Computed values

formula, symmetry, case, functional, remark, result
tetragonal Zn3Co, "I4/mmm, no. 139", -, r²SCAN, -, formation energy 0.0 eV/atom
monoclinic NiHg2Cs2Br8, "C2/m, no. 12", (11-1) surface, "HSE06, as a correction to r2SCAN+rVV10", about 0.6 eV less on a face of like energy, ionisation energy by HSE06 6.64 eV; electron affinity by HSE06 at the most stable face 3.61 eV
orthorhombic AgOF, "Immm, no. 71", -, HSE, -, calculated band gap 1.6 eV
CdIn4Sb4Te, P1, -, "the study of doping limits (r2SCAN+rVV10, against HSE06's band edges)", -, p-type doping limit above the valence-band top 0.13 eV; n-type doping limit below the conduction-band bottom -0.21 eV
triclinic AuAg7Pd4, "P1, no. 1", -, r2SCAN+rVV10, -, density 11.85 g/cm³; energy above competing phases -2 meV/atom; cohesive energy 3.74 eV/atom; states at Fermi level 0.26 per eV per atom
monoclinic VHfO4, "P2/c, no. 13", (010) surface, r²SCAN, -, ionization energy 5.8 eV
monoclinic ZrSeS2, "P21/m, no. 11", -, optB86b-vdW, -, formation energy -1.2 eV/atom
ScGa11Si36C36N12, Cm, -, HSE, -, calculated band gap with spin-orbit coupling 3.53 eV